Computed values

ordered PbHgS1.5Se0.5 (No. 160) by MS1 (remark: doubtful: it includes the strain energy of another functional's geometry) → ΔH_f -0.20 eV/atom